According to HSE06, the Pt interstitial (Pt_i) in hexagonal GaN (charge +1, spin 1/2, about C1 symmetry, nucleus: Ga with 4 N at 1.89 to 2.10 Å and 1 Pt at 2.45 Å, 2.45 Å from the atom with the most spin) (remark: the sign means little, as η is near 1) has a quadrupole coupling eQVzz/h of ⁶⁹Ga of 34.7 MHz and a field-gradient asymmetry η of 0.93.